{"formula": "GePtSe", "sg": "P2₁3, No. 198", "xc": "DFT-r2SCAN", "r2SCAN-calculated gap in the absence of spin-orbit effects [eV]": 0.81}
{"formula": "KO₈TaV₂", "sg": "Pnma, No. 62", "xc": "DFT-r2SCAN", "r2SCAN-calculated gap in the absence of spin-orbit effects [eV]": 3.19}
{"formula": "Ga₃NaTe₅", "sg": "R32, No. 155", "xc": "DFT-r2SCAN", "r2SCAN-calculated gap in the absence of spin-orbit effects [eV]": 1.48}
{"formula": "K₄W₂O₆S₂·3H₂O", "sg": "C2/c, No. 15", "xc": "DFT-r2SCAN", "r2SCAN-calculated gap in the absence of spin-orbit effects [eV]": 4.26}
{"formula": "AgPbBiF6", "sg": "P-31c", "xc": "DFT-r2SCAN", "r2SCAN-calculated gap in the absence of spin-orbit effects [eV]": 3.65}
{"formula": "AlGeTe", "sg": "R-3m", "xc": "DFT-r2SCAN", "r2SCAN-calculated gap in the absence of spin-orbit effects [eV]": 0.90}
{"formula": "BaCu₂S₂", "sg": "Fddd, No. 70", "xc": "DFT-r2SCAN", "r2SCAN-calculated gap in the absence of spin-orbit effects [eV]": 1.42, "lab value": "BaCu2S2 (phase not stated): band gap 2.3 eV"}
{"formula": "BrCdSbSr", "sg": "R3̄m, No. 166", "xc": "DFT-r2SCAN", "r2SCAN-calculated gap in the absence of spin-orbit effects [eV]": 0.71}